Computed values

HSE06 ΔSCF on r²SCAN+rVV10 geometries run on fluorinated m-HfO₂(001) with 7.6 bridging F/nm², surface Hf atom (bonded to 2 F and 3 O, and to 2 F of the adsorbate; 0.8 Å below the adsorbate-free surface's top heavy atom) beside reacted F2 (split into 2 × F (on Hf)), coverage 0.95 per nm² (remark: its lab check passed, but had no case like this; one of several forms of this termination; the surface is metastable, as it has a lower form; other products may be lower; less sure for a transition metal in a compound) finished: core-level Hf 4f7/2 binding-energy shift (relative to the substrate's own line) = 0.82 eV